First-principles data

[DFT-HSE06] GaN, defect pair of B on the Ga site and interstitial N, charge 0, spin 1/2, about Cs symmetry, nucleus: Ga with 4 N at 1.91 to 2.01 Å, 2.41 Å from the atom with the most spin, mean of 2 alike (remark: the isotropic part lacks core polarization): gallium-69 contact hyperfine constant = 65.4 MHz, ⁶⁹Ga anisotropic hyperfine parameter b (A∥ = a + 2b) = 8.00 MHz